{"compound": "Na4 P2 Pd1 S8", "space_group": "P-1", "method": "r2SCAN shifted to the HSE06 gap", "energy at which direct absorption first reaches 1 per micrometre [eV]": 2.98, "calculated offset of the absorption onset above the band gap [eV]": 0.24, "energy at which direct absorption first reaches 10 per micrometre [eV]": 3.75, "α_direct at λ = 589 nm [per μm]": 0.00, "ideal solar cell efficiency for a 0.5 μm thick absorber with direct absorption only [%]": 4.6}
{"compound": "Ba4RhIr2O10", "space_group": "Cmc21", "method": "r²SCAN", "density of states effective mass for electrons [mₑ]": 3.9, "effective density of states in the conduction band at 300 K [cm⁻³]": 1.9e+20, "energy separation to the next conduction band of the same spin [eV]": 0.00, "energy of the opposite-spin conduction band minimum above the CBM [eV]": 0.37, "valence-band hole effective mass [mₑ]": 5.8, "m_dh* [mₑ]": 5.8}
{"compound": "Bi2 Cl2 Se1", "space_group": "C2/m", "method": "r2SCAN shifted to the HSE06 gap + spin-orbit coupling", "refractive index n (λ → ∞)": 4.06, "optical permittivity ε_opt": 16.5, "n at 589 nm": 3.09, "long-wavelength birefringence": 2.074, "Δn at 589 nm": 0.551, "energy at which direct absorption first reaches 1 per micrometre [eV]": 0.41}
{"compound": "B2 Np1 Rh1 Ru2", "space_group": "Cmmm", "method": "r²SCAN", "imaginary dielectric function ε_2 (interband only) at 0.5 eV": 53, "imaginary dielectric function ε_2 (interband only) at 0.75 eV": 42, "imaginary dielectric function ε_2 (interband only) at 1 eV": 32, "imaginary dielectric function ε_2 (interband only) at 1.25 eV": 30, "imaginary dielectric function ε_2 (interband only) at 1.5 eV": 28, "imaginary dielectric function ε_2 (interband only) at 2 eV": 23}
{"compound": "Mo5 Nb6 Rh1", "space_group": "Immm", "method": "r²SCAN", "mean atoms-in-molecules (AIM) charge on Nb [e]": 0.70, "mean atoms-in-molecules (AIM) charge on Mo [e]": -0.56, "mean atoms-in-molecules (AIM) charge on Rh [e]": -1.40}
{"compound": "C6H15BaO13P3", "space_group": "P-1", "method": "HSE", "calculated minimum direct band gap [eV]": 4.79, "calculated E_g (with SOC) [eV]": 4.79}
{"compound": "B7 Co4 Nb3", "space_group": "Cmcm", "method": "r²SCAN", "ε_1 at 633 nm": 1.3, "ε″(633 nm)": 24}
{"compound": "Cu1 O4 S1", "space_group": "P21/m", "method": "r2SCAN+rVV10", "shortest S–O distance [Å]": 1.45, "shortest Cu–O distance [Å]": 1.98}